## CsK2NaAu2As2 (Pm)
HSE06 hybrid DFT results
remark: doubtful: the cell and its end members may not have kept one structure
mixing energy relative to K3NaAu2As2 and Cs3NaAu2As2 in the Pm structure: 15.96 meV per atom